Calculated properties

Formula & Space group & Case & Functional & Result \\
\hline
TaCuZn$_2$ & P4mm & Hg-on-Zn substitution (Hg$_{Zn}$) (next to 4 Ta and 8 Zn), 1-in-16 replacement & DFT-PBEsol & density of states N(E) averaged over approximately E$_F$ ± 0.4 eV 0.411 states/eV per atom \\
Ta$_2$Nb$_4$CN$_5$ & P$\bar{6}$m2 & - & HSEsol & density of states N(E) averaged over approximately E$_F$ ± 0.4 eV 0.213 states/eV per atom \\
Al2Rh2Ni3Ag & P-4m2 & - & DFT-PBEsol & density of states N(E) averaged over approximately E$_F$ ± 0.4 eV 1.049 states/eV per atom; spin polarization ratio near the Fermi energy -23.39 %; largest local magnetic moment (spin contribution) 0.436 μ_B \\
AuAg$_3$ & C2/m & neutral Ag vacancy (V$_{Ag}$) (next to 8 Ag and 4 Au), 36-atom supercell & r2SCAN+SOC & density of states N(E) averaged over approximately E$_F$ ± 0.4 eV 0.262 states/eV per atom \\
BaAuGe & P6$_3$/mmc & Rb-on-Ba substitution (Rb$_{Ba}$), with 12.5% rubidium & DFT-PBEsol & density of states N(E) averaged over approximately E$_F$ ± 0.4 eV 0.688 states/eV per atom \\
Pt$_4$SSe$_5$Te$_2$ & P1 & neutral Se self-interstitial (Se$_{i}$), 24-atom supercell & HISS & density of states N(E) averaged over approximately E$_F$ ± 0.4 eV 0.151 states/eV per atom \\
Pd$_2$BiO$_4$ & P$\bar{1}$ & Pb-on-Pd substitution (Pb$_{Pd}$) (site 3 of 4), 1-in-8 replacement & DFT (LDA) & density of states N(E) averaged over approximately E$_F$ ± 0.4 eV 0.200 states/eV per atom \\
Mg2HgHf3Ti3Ag3 & Cmm2 & - & TM & density of states N(E) averaged over approximately E$_F$ ± 0.4 eV 0.625 states/eV per atom; ΔH$_{mix}$ relative to MgHfTiAg (P4mm) and HgHfTiAg (P4mm) -18.51 meV/atom \\
WMo2Ru5 & Fmm2 & - & rev-vdW-DF2 & density of states N(E) averaged over approximately E$_F$ ± 0.4 eV 0.838 states/eV per atom \\
Ba$_2$PtPdGa$_6$ & R$\bar{3}$m & - & rev-vdW-DF2 & density of states N(E) averaged over approximately E$_F$ ± 0.4 eV 0.310 states/eV per atom \\
W2Ru3Co3 & P-6m2 & V substituting for W (site 2 of 2), 1 in 6 & r2SCAN+SOC & density of states N(E) averaged over approximately E$_F$ ± 0.4 eV 0.919 states/eV per atom \\
Mn$_2$Ni$_{10}$AlGa$_3$ & Amm2 & - & DFT-PBEsol & density of states N(E) averaged over approximately E$_F$ ± 0.4 eV 0.778 states/eV per atom; spin polarization ratio near the Fermi energy 8.89 %; largest local magnetic moment (spin contribution) 3.289 μ_B; ΔH$_{mix}$ relative to MnNi$_5$Ga$_2$ (I4/mmm) and MnNi$_5$Al$_2$ (I4/mmm) -2.398 meV/atom \\
La3Pd2Au3 & Cmcm & - & HISS & density of states N(E) averaged over approximately E$_F$ ± 0.4 eV 0.433 states/eV per atom \\
Ta$_5$GaB$_2$ & Fmmm & neutral Ga vacancy (V$_{Ga}$), 32-atom supercell & DFT (LDA) & density of states N(E) averaged over approximately E$_F$ ± 0.4 eV 0.586 states/eV per atom \\
La$_2$NiN$_2$ & I4/mmm & neutral Ni vacancy (V$_{Ni}$), 25-atom supercell & SG4 & density of states N(E) averaged over approximately E$_F$ ± 0.4 eV 0.415 states/eV per atom \\
FeIrO4 & I41md & Co substituting for Fe, 1 in 4 & DFT-r2SCAN & density of states N(E) averaged over approximately E$_F$ ± 0.4 eV 0.333 states/eV per atom; spin polarization ratio near the Fermi energy -2.04 %; total spin moment m$_s$ of the cell 1.26 μ_B; largest local magnetic moment (spin contribution) 1.437 μ_B \\
Hf$_4$NiAl & P4/mcc & - & DFT-PBEsol & density of states N(E) averaged over approximately E$_F$ ± 0.4 eV 1.195 states/eV per atom \\
Mo2Ru5Cu & Amm2 & - & N12 & density of states N(E) averaged over approximately E$_F$ ± 0.4 eV 0.831 states/eV per atom \\
Ag3BiSe4 & I-42m & Hg substituting for Ag (site 1 of 2), 1 in 12 & DFT-HSE06 & density of states N(E) averaged over approximately E$_F$ ± 0.4 eV 0.224 states/eV per atom \\
V$_7$Rh & I4/mmm & Mo-on-vanadium substitution (Mo$_{V}$) (next to 1 Rh and 13 V), 1-in-28 replacement & MS1 & density of states N(E) averaged over approximately E$_F$ ± 0.4 eV 0.943 states/eV per atom \\
Ti$_3$WMo$_2$B$_4$ & Amm2 & neutral N in an interstitial position (N$_{i}$), 30-atom supercell & DFT-r2SCAN & density of states N(E) averaged over approximately E$_F$ ± 0.4 eV 0.304 states/eV per atom \\
MoAl$_4$ & Cm & Ge-on-Al substitution (Ge$_{Al}$) (site 1 of 7), 1-in-24 replacement & DFT-r2SCAN & density of states N(E) averaged over approximately E$_F$ ± 0.4 eV 0.278 states/eV per atom \\
InAl$_5$N$_5$As & P3m1 & - & DFT (LDA) & density of states N(E) averaged over approximately E$_F$ ± 0.4 eV 0.119 states/eV per atom \\
Y$_6$Se$_2$S$_3$ & P$\bar{1}$ & neutral Se-on-Y antisite defect (Se$_{Y}$) (next to 3 S and 3 Se), 33-atom supercell & r2SCAN-L & density of states N(E) averaged over approximately E$_F$ ± 0.4 eV 0.577 states/eV per atom \\